elemental silicon, tin substitutional adjacent to a tellurium substitutional, N↑ − N↓ equivalent to 0 μB at q = +2 and 1 μB at q = +1 by HISS -> mass-weighted displacement ΔQ between the charge states (+2/+1) 0.77 amu^½ Å, largest displacement of an atom between the charge states (+2/+1) 0.05 Å
divanadium nitride (space group P-31m, trigonal), germanium dopant on a nitrogen site, most favorable crystallographically distinct site by r2SCAN meta-GGA (remark: not checked against measurements) -> solution energy (against bulk Ge and N2) 6.37 eV
the reaction MoI4* → MoI3* + I* on Mo(110) precovered with 10.7 NH per nm², 1.12 nm² cell by harmonic transition-state theory on r2SCAN+rVV10//rev-vdW-DF2 (remark: the same calculation in rev-vdW-DF2 missed its lab check on clean surfaces' barriers; the layer rearranges into a higher form than its reference, and a lower one may exist; the barrier may be far too high, as the path may not begin at the reactant's lowest pose; may be too fast, as any rise to the separated fragments isn't counted) -> log10 of the forward rate constant in s⁻¹ (200 °C) 6.8, log10 of the forward rate constant in s⁻¹ (300 °C) 7.9, log10 of the forward rate constant in s⁻¹ (400 °C) 8.6
wurtzite ZnO (space group P63mc), Cr on Zn's site, charge +2, 2 unpaired electrons, no free-carrier scattering, 1e20 defects/cm³, averaged over directions by r2SCAN + T-matrix and Boltzmann transport (remark: this method missed its lab check on dopants that give free carriers; the defect's scattering is probably a little low; leaves out scattering by the defect's spin or reorientation) -> lattice thermal conductivity at 300 K (free paths limited by boundaries to 20 nm) 9.21 W/(m K), lattice thermal conductivity at 300 K (free paths limited by boundaries to 100 nm) 17.0 W/(m K), lattice thermal conductivity at 300 K (free paths limited by boundaries to 1000 nm) 27.1 W/(m K)
SiO2 on a Si(001) substrate, Si dangling bond (backed by three Si, a model of the Pb1 centre) near the interface, 0.6 Å into the Si from interface 2, total charge 0, reaction: Si-H + H2S → Si-SH + H2 by r2SCAN+rVV10 + transition-state theory with a kT/h prefactor (remark: one path at one site in one model; the reactants have a lower arrangement; not checked against measurements) -> log10 of the zero-point-corrected forward rate per second (at 125 °C) -3.2, log10 of the zero-point-corrected forward rate per second (at 400 °C) 3.6
amorphous In-Zn oxide (In:Zn = 1:2), O atom (of a hydroxyl; neighbours Zn at 2.01 Å (which has 4 O), Zn at 2.11 Å (4 O), In at 2.21 Å (6 O); H at 0.975 Å; 0.98 Å from the defect) at interstitial H (charge -1; as a hydroxyl; nearest metals In at 2.4 Å, Zn at 2.5 Å, Zn at 2.5 Å, In at 2.6 Å and Zn at 3.4 Å) by r2SCAN ΔSCF (remark: a learned potential made the glass; it may ionize in a larger cell; metals trap two of the electrons, and in HSE06 such forms are almost never as stable as charge +1; without the cell's charged background, about 0.2 eV higher per unit of positive charge) -> core-level O 1s binding-energy shift (relative to its element's mean in the defect-free film) 1.72 eV
the reaction cyclo[CH2CH2CH2CHCHCH]* → chd* + H* on Rh(100), chd: 1,3-cyclohexadiene by RPBE//rev-vdW-DF2 -> activation barrier from the adsorbed reactant 0.47 eV
4H-carborundum, vanadium dopant on a silicon site, 4H polytype, charge +1, on the Si site with 4 C at 1.89 to 1.90 Å, atom: C with 1 V at 1.91 Å and 3 Si at 1.91 Å, 1.9 Å from the defect by HSE06 ΔSCF on r2SCAN geometries (remark: such values missed their lab check) -> core-level C 1s binding-energy shift (relative to the same site in the perfect crystal) 0.53 eV, core-level C 1s binding-energy shift (relative to the mean over C's sites in the perfect crystal) 0.51 eV
amorphous In-Zn mixed oxide with a molar In-to-Zn ratio of 1:3, O atom (neighbours Zn at 2.05 Å (which has 4 O), In at 2.07 Å (5 O), In at 2.15 Å (5 O), In at 2.39 Å (5 O); 3.62 Å from the defect) at an O vacancy holding one H (charge -1; as H on metal; the missing O was bonded to 2 In and 2 Zn; nearest metals Zn at 1.9 Å, In at 1.9 Å, Zn at 2.1 Å, In at 2.4 Å and Zn at 2.7 Å) by LAK on r2SCAN geometries (remark: such values missed their lab check; a learned potential made the glass; it may ionize in a larger cell; metals trap two of the electrons, and in HSE06 such forms are almost never as stable as charge +1) -> quadrupole coupling C_Q of ¹⁷O 3.01 MHz, field-gradient asymmetry η 0.52
O vacancy near the interface between monoclinic ZrO2(001) and amorphous SiO2, ZrO2 on top, 2.6 Å into the monoclinic ZrO2 layer from interface 2, 4-fold coordinated by Zr by HSE06 hybrid DFT (remark: one site in one model; this method missed its lab check) -> transition level above valence band of monoclinic ZrO2 (+2/+1) 3.79 eV, transition level below conduction band of monoclinic ZrO2 (+2/+1) 1.42 eV, transition level above valence band of amorphous SiO2 (+2/+1) 4.41 eV, transition level below conduction band of amorphous SiO2 (+2/+1) 3.07 eV, transition level above valence band of monoclinic ZrO2 (+1/0) 3.96 eV, transition level below conduction band of monoclinic ZrO2 (+1/0) 1.25 eV
reaction TiCpCl3* → TiCpCl2* + Cl* on Al-terminated γ-TiAl(110) precovered with 17.5 Al per nm², 1.37 nm² of surface per periodic cell by rev-vdW-DF2 (remark: this method missed its lab check on clean surfaces' barriers; it binds differently on the clean surface; the clean surface's value is doubtful) -> energy of the transition state less that on the clean surface, both relative to the gas -0.40 eV
hydroxylated (0001) surface of α-Al2O3 with a bridging OH density of 15.3 nm⁻², Sb atom (in C4H10O2Sb; bonded to 2 O, and to O of the surface) of the adsorbed product of the step O-H* + Sb(OEt)3 → O-Sb(OEt)2* + EtOH, coverage 0.73 × 10¹⁴ cm⁻² by HSE06 ΔSCF on r2SCAN+rVV10 geometries (remark: not checked against measurements; the product may have lower forms; less sure, as electrons probably drifted into a level that the hole pulls down) -> core-level Sb 3d5/2 binding-energy shift (relative to Sb bonded to 3 O in gaseous Sb(OEt)3) -1.62 eV
α-cristobalite SiO2(101) with 4.9 single silanols per nm², reaction O-H* + SiHMe(OEt)2 → O-SiHMe(OEt)* + EtOH (first ligand exchange), 1.63 nm² cell by HSE06-D3(BJ)//r2SCAN+rVV10 -> calculated gap of the thin slab with its surface states (before the step) 7.75 eV, highest occupied level of the slab (before the step, relative to vacuum) -9.20 eV, lowest unoccupied level of the slab (before the step, relative to vacuum) -1.44 eV, calculated gap of the thin slab with its surface states (at the transition state) 6.54 eV, calculated gap of the thin slab with its surface states (after the step, with any gaseous product gone) 6.93 eV, highest occupied level of the slab (after the step, with any gaseous product gone, relative to vacuum) -7.85 eV
I(ads) on NbSi2(10-12) (Si termination, F precoverage 16.3 nm⁻²), 1.53 nm² of surface per periodic cell by RPBE//rev-vdW-DF2 (remark: the same calculation in rev-vdW-DF2 missed its lab check on clean surfaces; the surface itself rearranges; the layer rearranges into a higher form than its reference, and a lower one may exist; the layer has a lower arrangement that the search missed; may include a further rebuilding of the surface) -> adsorption energy (negative if bound) -0.70 eV, change in adsorption energy from the clean surface (positive if weaker) 1.55 eV
a Si vacancy near the interface of SiO2 on the polar faces of 4H-SiC (model 3), 3.2 Å into the 4H-SiC from interface 1, the Si face, (0001), of 4H-SiC against SiO2, at a site bonded to 4 C, Fermi level at the VBM of 4H-SiC, against Si by HSE06 hybrid DFT (remark: one site in one model; the defect moves or rebonds away from this site; a broken-symmetry spin state; not checked against measurements) -> formation energy (charge 0) 7.30 eV
monoclinic zirconium(IV) oxide (space group P2_1/c, monoclinic), nitrogen dopant on an oxygen site adjacent to a titanium dopant on a zirconium site, charge 0, spin 1/2, on the O site with 3 Zr at a mean 2.09 Å, about C1 symmetry, nucleus: O with 3 Zr at 2.03 to 2.18 Å, 2.82 Å from the atom with the most spin by HSE06 hybrid DFT (remark: this charge is never the stable one) -> principal ¹⁷O hyperfine value (smallest in size) -4.03 MHz, principal ¹⁷O hyperfine value (middle in size) -4.31 MHz, principal ¹⁷O hyperfine value (largest in size) -18.4 MHz, core-polarization part of the isotropic ¹⁷O hyperfine coupling 3.83 MHz
monoclinic hafnium(IV) oxide, yttrium dopant on a hafnium site adjacent to a zirconium dopant on a hafnium site, charge 0, spin 1/2, about C1 symmetry, nucleus: Y with 7 O at 2.16 to 2.37 Å, part of the defect, 2.37 Å from the atom with the most spin by DD-PBE0 on HSE06 geometries -> net spin on the atom (in its Voronoi cell) -0.004 electrons
aqueous Si-N scission of Si(NHSiH3)(NH2)2-NH2 (SiN cluster model) by 2 HF, with 3 extra water molecules treated explicitly, 1 mol L⁻¹ preassembled etchant, via an associative pathway by ωB97M-V/SMD//B3LYP-D4 (remark: this method missed its lab check; ωB97M-V's Si-N barriers are far below those from measured etch rates) -> gas-phase electronic part of the Gibbs energy barrier at 25 °C 44.1 kJ/mol, continuum solvation part of the Gibbs energy barrier at 25 °C -5.9 kJ/mol, zero-point part of the Gibbs energy barrier at 25 °C 2.0 kJ/mol, thermal enthalpy part of the Gibbs energy barrier at 25 °C -2.4 kJ/mol, entropic (-TΔS) part of the Gibbs energy barrier at 25 °C 4.8 kJ/mol
parallel bilayer of H-WTe2 on GaS in AbbA CaC stacking, atomic planes listed from the bottom, A/B/C for anions, layers strained to share one in-plane unit cell by rev-vdW-DF2 (remark: not checked against measurements; sensitive to the choice of valence shells) -> energy relative to AbbA BcB stacking -14.8 meV per unit cell, interlayer spacing between the facing atomic planes 3.273 Å
reaction Hf(N(CH3)2)4(NH2)* → Hf(HN(CH3)2)(N(CH3)2)3(NH)* on Hf/N-terminated HfN(100) by r2SCAN+rVV10//rev-vdW-DF2 (remark: this method puts whole depositions too far uphill) -> reaction energy (each species adsorbed separately) 0.14 eV
Ge(111), with one H on each top Ge atom, band of the bend of GeH bonded to three Ge (10 modes per cell) at the reacting site before the step Ge-H* + SiMe3(NMe2) → Ge-SiMe3* + HNMe2, 1.2 nm² cell by r2SCAN+rVV10 -> harmonic wavenumber of the band's lowest mode 559 cm-1, harmonic wavenumber of the band's highest mode 574 cm-1
aqueous species Co(C2H3O2)(OH)(H2O)4⁺, octahedral, singlet, ligand bound by 1 carboxyl O; ligand, in any protonation state: acetate by ωB97M-V/SMD//B3LYP-D4 with 12 explicit outer waters -> total intrinsic atomic orbital charge on the outer waters 0.35 e
pentamolybdenum trisilicide (space group I4/mcm, tetragonal), W5Si3 structure, sheared on the (110) plane in the [1-11] direction, all other stresses zero by r2SCAN meta-GGA -> strain energy (at 21% shear strain) 212.5 meV/atom, strain energy (at 24.5% shear strain) 271.6 meV/atom, strain energy (at 26.2% shear strain) 301.6 meV/atom
ordered Mg0.75Cd0.25Te (space group P-43m, cubic), silicon dopant on a tellurium site, ordered alloy, under the most favorable growth conditions for the defect, Δμ_Si = 0 eV and Δμ_Te = -1.03 eV relative to the elemental phases by r2SCAN+rVV10 with HSE06 band edges (remark: not checked against measurements) -> formation energy with Fermi level in mid gap 3.27 eV